| Crystal | System | Theory | Remark | ETS relative to the gas-phase reactant [eV] | Change in transition-state energy from the clean surface, with both energies relative to the gas [eV] |
|---|---|---|---|---|---|
| dissociation of adsorbed AlH(CH₃)₂ into adsorbed AlH(CH₃) and CH₃ on Cu-precovered, Al-terminated θ-CuAl₂(001) (21.9 Cu/nm²) | surface cell area 1.46 nm² | r2SCAN+rVV10//rev-vdW-DF2 | the same calculation in rev-vdW-DF2 missed its lab check on clean surfaces' barriers; the layer has a lower arrangement that the search missed; the surface itself rearranges; counts from the reactant's rearranged layer; the top may be too high, as its layer is in a higher form than the reactant's; the layer is metastable | -2.69 | -1.08 |